Calculated properties

When Rb2HgO2 in I4/mmm is calculated with r2SCAN, the D_calc is 5.50 g/cm3, the energy relative to competing phases is -249 meV atom⁻¹ and the E_coh per atom is 2.68 eV atom⁻¹.
When YOs2Ga3 in Cmmm is calculated with r2SCAN, the E_form is -0.28 eV atom⁻¹.